## rhombohedral TlPbTeI (R3m)
r2SCAN+rVV10 results
principal component of the electric field gradient at the thallium site: -5.05 ×10²¹ V/m²
asymmetry parameter of the electric field gradient at Tl: 0.00
principal component of the electric field gradient at the lead site: 3.07 ×10²¹ V/m²
asymmetry parameter of the electric field gradient at Pb: 0.00
principal component of the electric field gradient at the tellurium site: -5.22 ×10²¹ V/m²
asymmetry parameter of the electric field gradient at Te: 0.00

## orthorhombic ThRuH₃ (Cmcm)
r²SCAN results
principal component of the electric field gradient at the thorium site: -9.79 ×10²¹ V/m²
asymmetry parameter of the electric field gradient at Th: 0.54
unsigned quadrupole coupling constant (QCC) of Th: 736 MHz
Th NQR frequency ν_NQR (highest line): 210 MHz
principal component of the electric field gradient at the ruthenium site: 6.00 ×10²¹ V/m²
asymmetry parameter of the electric field gradient at Ru: 0.25

## Ni20AlB14 (Fm-3m)
r²SCAN results
principal component of the electric field gradient at the aluminum site: 0.00 ×10²¹ V/m²

## BaSnSeS (P63mc)
r2SCAN+rVV10 results
principal component of the electric field gradient at the barium site: 9.07 ×10²¹ V/m²
asymmetry parameter of the electric field gradient at Ba: 0.00
unsigned quadrupole coupling constant (QCC) of Ba: 51.7 MHz
Ba NQR frequency ν_NQR (highest line): 25.9 MHz
principal component of the electric field gradient at the tin site: -18.5 ×10²¹ V/m²
asymmetry parameter of the electric field gradient at Sn: 0.00